Calculated properties

| crystal | symmetry | method | remark | highest zone-center phonon [cm-1] |
|---|---|---|---|---|
| SrNiSi | P4/nmm | HISS | without LO-TO splitting | 360 |